DFT results

Compound	Symmetry	System	Functional	Remark	Result
CBrN	P4/nmm, no. 129	-	HSE06+D3	-	V/N 25.0 A^3/atom
CuAgSbO3	Pc, no. 7	at p = 10 GPa	r2SCAN+D3(BJ)	-	V/N 11.9 A^3/atom
tin monoselenide	Pm-3m, no. 221	-	MS2	doubtful	average band velocity magnitude at EF 7.678 10⁵ m/s
Ga4SbBi3	R3m, no. 160	-	hybrid DFT (HSE06)	doubtful: it includes the strain energy of another functional's geometry	formation enthalpy -0.09 eV atom⁻¹
RbIn2TiCl6	R3, no. 146	(0001)-plane biaxial strain: +0.75%	hybrid DFT (HSE06)	doubtful: the run may have ended in a false, metastable or unconverged electronic or spin state	largest local magnetic moment (spin contribution) 0.933 μB
ordered Y2Se0.5Te2.5	C2/m, no. 12	-	MACE-MPA-0 (machine-learned potential)	-	V/N 34.5 A^3/atom
CrAuTe4	P2/m, no. 10	-	DFT (r2SCAN)	doubtful: it includes the strain energy of another functional's geometry	formation enthalpy -0.23 eV atom⁻¹
Sn5Si4C3	Pm	on the lattice of Ge5Si4C3	DFT (r2SCAN)	-	calculated energy gap 0.00 eV
PtAl5	P-3m1, no. 164	-	DFT (PBEsol)	-	length of lattice vector a 2.885 Å; cell length c 13.13 Å; mass per unit volume 5.793 g/cm^3; nearest-neighbor distance averaged over all atoms 2.713 Å
Li4CoN2	Immm	-	PET-OMat-S (machine-learned potential)	-	Hill shear modulus 28.51 GPa; VRH Young's modulus 71.77 GPa; Poisson's ratio νH in the Hill approximation 0.259; longitudinal wave velocity of the polycrystalline aggregate 6.236 km s⁻¹; transverse acoustic velocity vT in polycrystalline form 3.557 km s⁻¹; Debye characteristic temperature from elastic data 513.0 K
Ta2Nb2MoP5	P-6m2, no. 187	-2.25% uniaxial deformation along [11-20], cell otherwise fixed	BEEF-vdW	-	N(E) within ~0.4 eV of EF 0.305 states/eV per atom
Sr2ReRhO6	R-3, no. 148	-	CHGNet 0.3.0 (machine-learned potential)	without LO-TO splitting	maximum zone-center phonon frequency (no LO-TO splitting) 707 1/cm
CaAl2Te4	I422, no. 97	(110)-plane biaxial strain: +1%	LMBJ	doubtful	hole conductivity effective mass (directional harmonic mean) 0.569 m_e
CI3F3Si	C2/m	at 3 GPa	r2SCAN+D3(BJ)	-	V/N 23.5 A^3/atom
Ge5MoRh4	P4/mmm, no. 123	-	PET-OMat-S (machine-learned potential)	without LO-TO splitting	maximum zone-center phonon frequency (no LO-TO splitting) 202 1/cm
magnesium acetylide	P42/mnm, no. 136	under biaxial strain of +1.5% in the (110) plane, other dimensions fixed	DFT (r2SCAN)	-	calculated minimum vertical band gap 3.333 eV
BaCaPCl	R3m	-	DFT (r2SCAN)	doubtful	hole conductivity effective mass (directional harmonic mean) 1.007 m_e
Au2NiSn	P4/nmm, no. 129	-	DFT (PBEsol)	-	N(E) within ~0.2 eV of EF 0.549 states/eV per atom; Hill shear modulus 13.40 GPa; VRH Young's modulus 39.01 GPa; c11 178.2 GPa; c12 137.0 GPa; c13 132.8 GPa
LaInCl6	C2/c	on the lattice of YInCl6	rev-vdW-DF2	-	calculated energy gap 3.43 eV
BaVSSe2	Amm2, no. 38	ferromagnetic order	DFT (PBEsol)	-	magnetic moment 0.16 μ_B/atom
TaCo2	C2/m	-	DFT (r2SCAN)	doubtful: it relaxed to a cell whose proportions differ from the given one's by over 8%	N(E) within ~0.2 eV of EF 0.533 states/eV per atom; spin polarization ratio near the Fermi energy 14.32 %; largest local magnetic moment (spin contribution) 1.605 μB
Mg4La4N4SO3	Cm, no. 8	(001)-plane biaxial strain: +1.5%	DFT (r2SCAN)	-	V/N 17.6 A^3/atom
BaAl2NbO6	I-42m, no. 121	-	DFT (PBEsol)	-	formation enthalpy -2.62 eV atom⁻¹
BaGa2SnO6	P4/mmm	-	DFT (r2SCAN)	-	mass per unit volume 7.025 g/cm^3; nearest-neighbor distance averaged over all atoms 2.068 Å; length of lattice vector a 3.902 Å; cell length c 7.630 Å; Ga-site bond length averaged over the 6 nearest neighbours 1.946 Å